Computed values

When Zn6P3Br2Cl in P31m is calculated with PBEsol+D3(BJ), the enthalpy of mixing ΔH_mix from the P3m1 end members Zn2PBr and Zn2PCl is 0.215 meV atom⁻¹.